Computed values

derived from G₀W₀@r²SCAN predicts that NaSnTeI (Pmm2) (gap: G0W0, wavelength: 1064, thickness: 500) has a one-shot GW band gap of 0.70 eV. derived from G₀W₀@r²SCAN gives InZrCl<sub>4</sub>F (C2/m) a one-shot GW band gap of 4.45 eV. derived from G₀W₀@r²SCAN predicts that Sn<sub>2</sub>TeSe (Pmn2<sub>1</sub>) has a one-shot GW band gap of 0.88 eV. derived from G₀W₀@r²SCAN gives the indium titanium oxide InTiO<sub>3</sub> (P-31m) a one-shot GW band gap of 3.71 eV. derived from G₀W₀@r²SCAN predicts that the sodium rhenium phosphide NaReP<sub>2</sub> (P6<sub>3</sub>/mmc) has a one-shot GW band gap of 1.38 eV. derived from G₀W₀@r²SCAN gives Al<sub>2</sub>TeO<sub>6</sub> (P-31m) a one-shot GW band gap of 4.64 eV. derived from G₀W₀@r²SCAN predicts that NaAsTe<sub>2</sub> (R-3m) has a one-shot GW band gap of 1.22 eV. derived from G₀W₀@r²SCAN predicts that the indium aluminum oxide InAlO<sub>3</sub> (P6<sub>3</sub>/mmc) has a one-shot GW band gap of 4.81 eV.